DFT results

| Crystal | Space group | Theory | Remark | Formation energy [eV atom⁻¹] | observed |
|---|---|---|---|---|---|
| CPb4Si3 | P3m1, #156 | SevenNet-l3i5 (machine-learned potential) | - | 0.78 | - |
| BaCaO6Sn2 | P4/mmm, #123 | WC | doubtful: it includes the strain energy of another functional's geometry | -2.23 | - |
| NbO6PbTi2 | R32, #155 | SevenNet-0 (machine-learned potential) | - | -2.25 | - |
| Br2CsIPb | P4/mmm, #123 | r2SCAN meta-GGA | - | -1.50 | - |
| NaS | Pm-3m, #221 | DFT (PBE) | doubtful: it includes the strain energy of another functional's geometry | -0.45 | Na2S2 (P-62m): formation enthalpy = -94.9 kcal/mol (298 K) |
| Sc4InGaN6 | C2/m | PET-OMat-S+D3(BJ) (machine-learned potential) | - | -1.40 | - |
| 2H-SnS2 | P-3m1 | PET-OMat-S+D3(BJ) (machine-learned potential) | - | -0.55 | formation enthalpy = -36.7 kcal/mol, or -0.53 eV/atom (298 K) |
| N2NbZr | P3m1, #156 | r2SCAN meta-GGA | - | -1.58 | - |
| Ga2Ge2O5 | P-3m1, #164 | MACE-MPA-0 (machine-learned potential) | doubtful: it includes the strain energy of another functional's geometry | -1.32 | - |
| GeSnO4 | P21 | DFT-LDA | doubtful: it includes the strain energy of another functional's geometry | -1.73 | - |
| Cs2InBiBrCl5 | I4mm | PET-OMat-S (machine-learned potential) | - | -1.55 | - |
| Ni3SO6 | R3 | DFT (PBEsol) | - | -0.79 | - |